1. the gas-phase reaction GeH3(OtBu) → GeH3(OH) + Me2C=CH2: transition-state theory on PBE0-D3(BJ) (remark: not checked against measurements) log10 of the high-pressure-limit rate constant in s⁻¹ at 200 °C -11.8, log10 of the high-pressure-limit rate constant in s⁻¹ at 300 °C -7.3, log10 of the high-pressure-limit rate constant in s⁻¹ at 400 °C -4.2
2. gas-phase reaction TiCp2(NMe2)2 → TiCp2H(NMe2) + MeN=CH2: transition-state theory on CCSD(T)//PBE0-D3(BJ) (remark: not checked against measurements) log10 of the high-pressure-limit rate constant in s⁻¹ at 200 °C -9.8, log10 of the high-pressure-limit rate constant in s⁻¹ at 300 °C -5.9, log10 of the high-pressure-limit rate constant in s⁻¹ at 400 °C -3.1
3. the gas-phase reaction VO(OiPr)3 → VO(OH)(OiPr)2 + propene: transition-state theory on r2SCAN-D4//PBE0-D3(BJ) (remark: not checked against measurements) log10 of the high-pressure-limit rate constant in s⁻¹ at 200 °C -9.8, log10 of the high-pressure-limit rate constant in s⁻¹ at 300 °C -5.5, log10 of the high-pressure-limit rate constant in s⁻¹ at 400 °C -2.5
4. gas-phase reaction BiH2(NHtBu) → BiH + tBuNH2: transition-state theory on PBE0-D3(BJ) (remark: not checked against measurements; the products need a change of spin) log10 of the high-pressure-limit rate constant in s⁻¹ at 200 °C -1.9, log10 of the high-pressure-limit rate constant in s⁻¹ at 300 °C 0.8, log10 of the high-pressure-limit rate constant in s⁻¹ at 400 °C 2.6
5. gas-phase reaction ZnH(iPr) → ZnH2 + propene: transition-state theory on PBE0-D3(BJ) (remark: not checked against measurements) log10 of the high-pressure-limit rate constant in s⁻¹ at 200 °C -6.8, log10 of the high-pressure-limit rate constant in s⁻¹ at 300 °C -3.2, log10 of the high-pressure-limit rate constant in s⁻¹ at 400 °C -0.8
6. the gas-phase reaction AlH2(SH) → AlH + H2S: transition-state theory on PBE0-D3(BJ) (remark: not checked against measurements) log10 of the high-pressure-limit rate constant in s⁻¹ at 200 °C -15.6, log10 of the high-pressure-limit rate constant in s⁻¹ at 300 °C -10.4, log10 of the high-pressure-limit rate constant in s⁻¹ at 400 °C -6.8
7. gas-phase reaction SnCl3(OMe) → SnHCl3 + HCHO: transition-state theory on PBE0-D3(BJ) (remark: not checked against measurements) log10 of the high-pressure-limit rate constant in s⁻¹ at 200 °C -11.7, log10 of the high-pressure-limit rate constant in s⁻¹ at 300 °C -7.4, log10 of the high-pressure-limit rate constant in s⁻¹ at 400 °C -4.3
8. gas-phase reaction Zr(NEtMe)4 → ZrH(NEtMe)3 + MeN=CHMe: transition-state theory on r2SCAN-D4//PBE0-D3(BJ) (remark: not checked against measurements; the saddle lies below the separated products) log10 of the high-pressure-limit rate constant in s⁻¹ at 200 °C -4.4, log10 of the high-pressure-limit rate constant in s⁻¹ at 300 °C -1.3, log10 of the high-pressure-limit rate constant in s⁻¹ at 400 °C 0.8
9. gas-phase reaction Al(OEt)3 → Al(OH)(OEt)2 + C2H4: transition-state theory on r2SCAN-D4//PBE0-D3(BJ) (remark: not checked against measurements) log10 of the high-pressure-limit rate constant in s⁻¹ at 200 °C -13.6, log10 of the high-pressure-limit rate constant in s⁻¹ at 300 °C -8.7, log10 of the high-pressure-limit rate constant in s⁻¹ at 400 °C -5.3
10. gas-phase reaction TaO(OiPr)3 → TaO(OH)(OiPr)2 + propene: transition-state theory on r2SCAN-D4//PBE0-D3(BJ) (remark: not checked against measurements) log10 of the high-pressure-limit rate constant in s⁻¹ at 200 °C -9.6, log10 of the high-pressure-limit rate constant in s⁻¹ at 300 °C -5.3, log10 of the high-pressure-limit rate constant in s⁻¹ at 400 °C -2.3
11. gas-phase reaction TaH(NMe2)4 → Ta(NMe2)3 + HNMe2: transition-state theory on PBE0-D3(BJ) (remark: not checked against measurements; the saddle lies below the separated products) log10 of the high-pressure-limit rate constant in s⁻¹ at 200 °C -8.5, log10 of the high-pressure-limit rate constant in s⁻¹ at 300 °C -4.6, log10 of the high-pressure-limit rate constant in s⁻¹ at 400 °C -2.0
12. the gas-phase reaction Se(iBu)2 → SeH(iBu) + Me2C=CH2: transition-state theory on ωB97M-V//PBE0-D3(BJ) (remark: not checked against measurements) log10 of the high-pressure-limit rate constant in s⁻¹ at 200 °C -17.9, log10 of the high-pressure-limit rate constant in s⁻¹ at 300 °C -12.2, log10 of the high-pressure-limit rate constant in s⁻¹ at 400 °C -8.2
13. the gas-phase reaction AlH2(vinyl) → AlH3 + C2H2: transition-state theory on PBE0-D3(BJ) (remark: not checked against measurements; the saddle lies below the separated products) log10 of the high-pressure-limit rate constant in s⁻¹ at 200 °C -7.5, log10 of the high-pressure-limit rate constant in s⁻¹ at 300 °C -3.8, log10 of the high-pressure-limit rate constant in s⁻¹ at 400 °C -1.3
14. gas-phase reaction InMe2(NHiPr) → InHMe2 + HN=CMe2: transition-state theory on ωB97M-V//PBE0-D3(BJ) (remark: not checked against measurements) log10 of the high-pressure-limit rate constant in s⁻¹ at 200 °C -0.7, log10 of the high-pressure-limit rate constant in s⁻¹ at 300 °C 1.7, log10 of the high-pressure-limit rate constant in s⁻¹ at 400 °C 3.5
15. gas-phase reaction Ti(nPr)(OMe)3 → TiH(OMe)3 + propene: transition-state theory on PBE0-D3(BJ) (remark: not checked against measurements) log10 of the high-pressure-limit rate constant in s⁻¹ at 200 °C -4.0, log10 of the high-pressure-limit rate constant in s⁻¹ at 300 °C -1.0, log10 of the high-pressure-limit rate constant in s⁻¹ at 400 °C 1.1
16. the gas-phase reaction PH2Et → PH3 + C2H4: transition-state theory on PBE0-D3(BJ) (remark: not checked against measurements) log10 of the high-pressure-limit rate constant in s⁻¹ at 200 °C -18.2, log10 of the high-pressure-limit rate constant in s⁻¹ at 300 °C -12.6, log10 of the high-pressure-limit rate constant in s⁻¹ at 400 °C -8.7
17. gas-phase reaction Zr(NEtMe)4 → Zr(NHMe)(NEtMe)3 + C2H4: transition-state theory on ωB97M-V//PBE0-D3(BJ) (remark: not checked against measurements) log10 of the high-pressure-limit rate constant in s⁻¹ at 200 °C -16.5, log10 of the high-pressure-limit rate constant in s⁻¹ at 300 °C -11.3, log10 of the high-pressure-limit rate constant in s⁻¹ at 400 °C -7.6
18. the gas-phase reaction PH2(NCO) → PH + HNCO: transition-state theory on ωB97M-V//PBE0-D3(BJ) (remark: not checked against measurements; the products need a change of spin) log10 of the high-pressure-limit rate constant in s⁻¹ at 200 °C -16.2, log10 of the high-pressure-limit rate constant in s⁻¹ at 300 °C -10.9, log10 of the high-pressure-limit rate constant in s⁻¹ at 400 °C -7.2
19. gas-phase reaction Zr(MeCp)(OiPr)3 → Zr(MeCp)H(OiPr)2 + Me2CO: transition-state theory on ωB97M-V (remark: not checked against measurements; the saddle lies below the separated products) log10 of the high-pressure-limit rate constant in s⁻¹ at 200 °C -8.6, log10 of the high-pressure-limit rate constant in s⁻¹ at 300 °C -4.9, log10 of the high-pressure-limit rate constant in s⁻¹ at 400 °C -2.4
20. the gas-phase reaction In(OtBu) → In(OH) + Me2C=CH2: transition-state theory on CCSD(T)//PBE0-D3(BJ) (remark: not checked against measurements) log10 of the high-pressure-limit rate constant in s⁻¹ at 200 °C -15.3, log10 of the high-pressure-limit rate constant in s⁻¹ at 300 °C -10.1, log10 of the high-pressure-limit rate constant in s⁻¹ at 400 °C -6.5
21. gas-phase reaction ZnCl(NHtBu) → ZnCl(NH2) + Me2C=CH2: transition-state theory on ωB97M(2)//PBE0-D3(BJ) (remark: not checked against measurements) log10 of the high-pressure-limit rate constant in s⁻¹ at 200 °C -18.3, log10 of the high-pressure-limit rate constant in s⁻¹ at 300 °C -12.8, log10 of the high-pressure-limit rate constant in s⁻¹ at 400 °C -8.9
22. gas-phase reaction SbH2(iBu) → SbH + isobutane: transition-state theory on CCSD(T)//PBE0-D3(BJ) (remark: not checked against measurements; the products need a change of spin) log10 of the high-pressure-limit rate constant in s⁻¹ at 200 °C -6.5, log10 of the high-pressure-limit rate constant in s⁻¹ at 300 °C -3.0, log10 of the high-pressure-limit rate constant in s⁻¹ at 400 °C -0.6
23. gas-phase reaction GaCl2(OMe) → GaHCl2 + HCHO: transition-state theory on r2SCAN-D4//PBE0-D3(BJ) (remark: not checked against measurements) log10 of the high-pressure-limit rate constant in s⁻¹ at 200 °C -4.1, log10 of the high-pressure-limit rate constant in s⁻¹ at 300 °C -1.2, log10 of the high-pressure-limit rate constant in s⁻¹ at 400 °C 1.0
24. gas-phase reaction Sn(NiPr2)4 → Sn(NHiPr)(NiPr2)3 + propene: transition-state theory on PBE0-D3(BJ) (remark: not checked against measurements) log10 of the high-pressure-limit rate constant in s⁻¹ at 200 °C -14.9, log10 of the high-pressure-limit rate constant in s⁻¹ at 300 °C -9.9, log10 of the high-pressure-limit rate constant in s⁻¹ at 400 °C -6.5
25. gas-phase reaction Zr(NEt2)(OMe)3 → ZrH(OMe)3 + EtN=CHMe: transition-state theory on ωB97M-V//PBE0-D3(BJ) (remark: not checked against measurements; the saddle lies below the separated products) log10 of the high-pressure-limit rate constant in s⁻¹ at 200 °C -4.6, log10 of the high-pressure-limit rate constant in s⁻¹ at 300 °C -1.6, log10 of the high-pressure-limit rate constant in s⁻¹ at 400 °C 0.6
26. gas-phase reaction AlMe2(OEt) → AlMe2(OH) + C2H4: transition-state theory on ωB97M-V//PBE0-D3(BJ) (remark: not checked against measurements) log10 of the high-pressure-limit rate constant in s⁻¹ at 200 °C -16.4, log10 of the high-pressure-limit rate constant in s⁻¹ at 300 °C -11.1, log10 of the high-pressure-limit rate constant in s⁻¹ at 400 °C -7.4
27. gas-phase reaction TaF4(NEt2) → TaF4(NHEt) + C2H4: transition-state theory on ωB97M(2)//PBE0-D3(BJ) (remark: not checked against measurements) log10 of the high-pressure-limit rate constant in s⁻¹ at 200 °C -18.2, log10 of the high-pressure-limit rate constant in s⁻¹ at 300 °C -12.6, log10 of the high-pressure-limit rate constant in s⁻¹ at 400 °C -8.6
28. gas-phase reaction SiCl3(NMe2) → SiHCl3 + MeN=CH2: transition-state theory on CCSD(T)//PBE0-D3(BJ) (remark: not checked against measurements) log10 of the high-pressure-limit rate constant in s⁻¹ at 200 °C -22.8, log10 of the high-pressure-limit rate constant in s⁻¹ at 300 °C -16.6, log10 of the high-pressure-limit rate constant in s⁻¹ at 400 °C -12.2
29. gas-phase reaction ZnH(OtBu) → Zn + tBuOH: transition-state theory on CCSD(T)//PBE0-D3(BJ) (remark: not checked against measurements) log10 of the high-pressure-limit rate constant in s⁻¹ at 200 °C -14.5, log10 of the high-pressure-limit rate constant in s⁻¹ at 300 °C -9.5, log10 of the high-pressure-limit rate constant in s⁻¹ at 400 °C -6.0
30. gas-phase reaction GaMe2(OEt) → GaHMe2 + MeCHO: transition-state theory on ωB97M(2)//PBE0-D3(BJ) (remark: not checked against measurements; the saddle lies below the separated products) log10 of the high-pressure-limit rate constant in s⁻¹ at 200 °C -2.0, log10 of the high-pressure-limit rate constant in s⁻¹ at 300 °C 0.7, log10 of the high-pressure-limit rate constant in s⁻¹ at 400 °C 2.6
31. the gas-phase reaction GeH3(OEt) → GeH4 + MeCHO: transition-state theory on CCSD(T)//PBE0-D3(BJ) (remark: not checked against measurements) log10 of the high-pressure-limit rate constant in s⁻¹ at 200 °C -17.2, log10 of the high-pressure-limit rate constant in s⁻¹ at 300 °C -11.9, log10 of the high-pressure-limit rate constant in s⁻¹ at 400 °C -8.1
32. gas-phase reaction Se(NEt2)2 → SeH(NEt2) + EtN=CHMe: transition-state theory on CCSD(T)//PBE0-D3(BJ) (remark: not checked against measurements) log10 of the high-pressure-limit rate constant in s⁻¹ at 200 °C -8.1, log10 of the high-pressure-limit rate constant in s⁻¹ at 300 °C -4.4, log10 of the high-pressure-limit rate constant in s⁻¹ at 400 °C -1.7